Simulation summary

monoclinic Cs2H2Te [C2/c, monoclinic], biaxially strained by +1% in the (010) plane / DFT (LDA) / volume 32 Å³ per atom
tetragonal Al2CrFe5 [I4/mmm, tetragonal], +2.4% [001] uniaxial strain / DFT (LDA) / volume 11 Å³ per atom
trigonal NbSSe5Ti2 [P3m1, trigonal], biaxially strained by +1% in the (0001) plane / rev-vdW-DF2 / volume 21 Å³ per atom
tetragonal AlLu3Ru2 [P4/mmm, tetragonal], biaxially strained by -1.2% in the (001) plane / DFT-PBEsol / volume 19 Å³ per atom